Formula; Space group; System; Theory; Remark; Result
cubic Al4Sb3As; P-43m, #215; interstitial O atom (O_i), alloy with an ordered atomic arrangement; r2SCAN+rVV10; -; "Bader charge on O for defect charge state q = +1 -1.62 e; Bader charge on O for defect charge state q = 0 -1.62 e; Bader charge on O for defect charge state q = -1 -1.78 e; Bader charge on O for defect charge state q = -2 -1.78 e"
reaction [WO4]²⁻ + C7H6O3 ⇌ [WO2(C7H4O3)(OH)2]²⁻ in aqueous solution; -; ligand, in any protonation state: salicylate; PBE0-D3(BJ)/SMD//B3LYP-D4 with 12 explicit outer waters; not checked against measurements, and ωB97M-V/SMD's mean absolute error on binding constants is 2.5 log units; base-10 logarithm of the equilibrium constant at 25 °C 2.0
hexagonal La2O3; -; N dopant on an O site (N_O), total magnetic moment 2 μB for q = +3 and 1 μB for q = +2; DD-r2SCAN; "one charge is never the lowest (negative U); such values missed their lab check"; "energy released on relaxing charge state +3 from the equilibrium geometry of charge state +2 to its own 1.38 eV; Huang–Rhys S of the final charge state +3 after a vertical transition at the geometry of charge state +2 50; ħΩ (charge +3, +3/+2 configuration coordinate) 24 meV; energy released on relaxing charge state +2 from the equilibrium geometry of charge state +3 to its own 1.35 eV; Huang–Rhys S of the final charge state +2 after a vertical transition at the geometry of charge state +3 53; ħΩ (charge +2, +3/+2 configuration coordinate) 21 meV"
α-cristobalite SiO2(101) with 4.9 single silanols per nm²; -; band of the Mo-O stretch of O bonded to Mo (one mode per cell) at the reacting site before the step O-MoOCl3* + H → O-MoOCl2* + HCl (earlier: MoOCl4 binds at O-H and loses Cl as HCl), 1.6 nm² cell; PBEsol; "not checked against measurements; rough, from few k-points"; sum of the two in-plane components of the infrared intensity per cell 80 km/mol
the gas-phase protolysis ZnCl2 + (CH3)3CNH2 → Zn((CH3)3CNH)Cl + HCl; -; -; CCSD(T)//ωB97X-D3(BJ); -; heat of reaction ΔH at 298 K 92.9 kJ/mol
amorphous In-Zn-O with In:Zn = 1:3; -; "Zn atom (bonded to 4 O; 2.42 Å from the defect) at two interstitial H from a split H2 (charge 0; as one H on metal and a hydroxyl; the metals nearest to either H are Zn at 1.6 Å, Zn at 2.3 Å, Zn at 2.4 Å, Zn at 2.4 Å and Zn at 2.6 Å)"; HSE06 on r2SCAN geometries; "such values missed their lab check; a learned potential made the glass"; ⁶⁷Zn quadrupole coupling C_Q (eQV_zz/h) 8.3 MHz
the aqueous cleavage of the Si-O bond of Si-OH at a corner of the cube Si8O12, whose other corners bear H (a cluster model of SiO2) by H3PO4; -; 3 further explicit waters, etchant at 1 mol/L, associative path; LC-ωPBE-D3(BJ)/SMD//B3LYP-D4; "this method missed its lab check; the change with temperature is unreliable; a structure keeps a stray imaginary mode; the vibrations don't confirm a saddle"; "lg(k/s⁻¹) per bond from Eyring theory at 80 °C and c(etchant) = 1 mol/L 0.2; lg(k/s⁻¹) per bond from Eyring theory at 160 °C and c(etchant) = 1 mol/L 0.3"
Si(111), with one CH3 on each top Si atom; -; Xe atom (no bond to the surface) of reacted XeF2 (split into Xe (with no bond to the surface), CH3F (with CH3 from the slab, with no bond to the surface) and F (on Si)), coverage 0.87 per nm²; r2SCAN ΔSCF on r2SCAN+rVV10 geometries; "its lab check passed, but had no case like this; other products may be lower"; BE(Xe 3d5/2) relative to E_vac of the surface prior to adsorption (single-line experimental calibration) 675.32 eV
NiSi; Pnma; free-standing 3 nm thick (010) film, 18 atomic layers, with 3.5 H atoms/nm² adsorbed in an ordered layer on the top face, 300 K, current along [100]; RPBE on rescaled r2SCAN geometries; not checked against measurements; "Sharvin conductance per unit width 19.6 G₀/nm; conductance per unit cross-section in the ballistic limit 0.499 ×10¹⁵ S/m²; ballistic G/A as a fraction of the bulk value 0.782; conductivity relative to bulk at the same constant relaxation time 0.616; ballistic conductance ratio G/G_clean (same crystallographic direction) 0.901"
C–H activation step C5H6(a) → C5H5(a) + H(a) on the Al-terminated (10-11) facet of Ni2Al3; -; -; RPBE//rev-vdW-DF2; not checked against measurements; Δ_rE for separately adsorbed species -0.09 eV
reaction Ru(Me-amd)2* → Ru(CH3NC(CH3)NCH2)(Me-amd)* + H* on Al/Ru-terminated RuAl(110); -; Me-amd: N,N'-dimethylacetamidinate; rev-vdW-DF2; this method puts whole depositions too far uphill; Δ_rE for separately adsorbed species -0.29 eV
hydroxylated monoclinic (-111) HfO2 with surface densities of 2.3 × 10¹⁴ cm⁻² terminal OH, 2.3 × 10¹⁴ cm⁻² bridging OH and 2.3 × 10¹⁴ cm⁻² H2O; -; "C atom (in C4H10AlO; bonded to 3 H and Al) of the adsorbed product of the step O-H* + AlMe2(OiPr) → O-AlMe(OiPr)* + CH4, 0.76 nm⁻² coverage"; HSE06 ΔSCF on r2SCAN+rVV10 geometries; "not checked against measurements; the product may have lower forms"; C 1s binding energy shift relative to C bonded to 3 H and Al in gas-phase AlMe2(OiPr) -0.93 eV